Computed values

1. Mn2GeAl (P4/mmm, #123): optB86b-vdW volume 12.4 Å³/atom
2. Cs2InH5 (P4/mmm, #123), uniaxially strained by -1% along [110]: MACE-MPA-0 (machine-learned potential) volume 22.2 Å³/atom
3. Cu2GeS3 (Cm): HSE12 density of states within about 0.4 eV of the Fermi level 0.108 states/eV per atom
4. CdHg5 (P-62m, #189): DFT (PBEsol) volume 23.0 Å³/atom
5. LaTaO4 (lanthanum tantalate) (Pbca, #61), ε_biax = +2.4% in the (001) plane: DFT (PBEsol) hole mass (harmonic mean over directions) 0.941 m_e, energy relative to the unstrained cell 14.38 meV/atom, mean in-plane stress, positive in tension 6.594 GPa
6. NbMo3SSe7 (P3m1, #156), ε_biax = +0.8% in the (0001) plane: GFN1-xTB (tight binding) density of states within about 0.4 eV of the Fermi level 0.297 states/eV per atom
7. FeCoPtAu5 (Pmm2, #25): PBEsol+DMFT largest lasting moment of a d shell in the paramagnet 2.740 μB, largest instantaneous moment of a d shell 2.848 μB
8. Cd3Be5S4Se4 (P3m1, #156), at 16 GPa: DFT (r2SCAN) mean electron effective mass 0.33 m_e
9. Zn2HgS2Te (I-4m2, #119), at 6 GPa: GLLB-SC mean electron effective mass 0.12 m_e
10. Hf2PtNi3Al2 (P3m1, #156): LAK (remark: doubtful: it includes the strain energy of another functional's geometry) formation energy -0.75 eV/atom
11. MgCd3Zn2Se6 (Cm), -0.5% biaxial strain in the (001) plane: AK13 hole mass (harmonic mean over directions) 0.573 m_e
12. ordered Sn0.5Ge0.25Si0.25 (I-42d, #122): r²SCANh calculated smallest direct gap 0.705 eV
13. SrRh2Si2 (I4/mmm): hybrid DFT (HSE06) calculated band gap 0.00 eV
14. Ce2GeCl2 (P-3m1), at 2 GPa: r²SCAN+D3(BJ) density of states within about 0.2 eV of the Fermi level 3.418 states/eV per atom, spin polarisation near the Fermi level 93.61 %, largest spin moment on one atom 0.780 μB
15. Ga4Al4TeSe7 (P3m1, #156): PET-MAD-S 1.6+D3(BJ) (machine-learned potential) bulk modulus 30 GPa
16. As2STe2 (R-3m, #166), lattice fixed to that of Sc2STe2: TM calculated smallest direct gap 0.737 eV